r²SCAN+rVV10 gives BaSrPbBr6 [P-31c] a 5p-projected electron count per Ba site in the occupied bands of 6.0, a centroid of the occupied Ba 5p PDOS (E_VBM = 0) of -11.45 eV, a 6s-projected electron count per Pb site in the occupied bands of 2.0, a centroid of the occupied Pb 6s PDOS (E_VBM = 0) of -6.02 eV, a 6p-projected electron count per Pb site in the occupied bands of 1.4 and a 4p-projected electron count per Br site in the occupied bands of 5.7. r²SCAN predicts that Sr₃Pd₆As₄P₂ [Immm] has a 3p-projected electron count per P site in the occupied bands of 3.7 and an occupied P 3p band center relative to the Fermi level of -4.56 eV. r²SCAN+rVV10 gives Ta₅S₈ [P312] a 5d-projected electron count per Ta site in the occupied bands of 4.0, a 3p-projected electron count per S site in the occupied bands of 4.4 and an occupied S 3p band center relative to the Fermi level of -4.51 eV. r²SCAN+U gives Bi2MnSnO6 [R3] a 5s-projected electron count per Sn site in the occupied bands of 0.7, a centroid of the occupied Sn 5s PDOS (E_VBM = 0) of -7.38 eV, a 5p-projected electron count per Sn site in the occupied bands of 0.9, a centroid of the occupied Sn 5p PDOS (E_VBM = 0) of -5.02 eV, a 2p-projected electron count per O site in the occupied bands of 5.1 and a centroid of the occupied O 2p PDOS (E_VBM = 0) of -3.44 eV.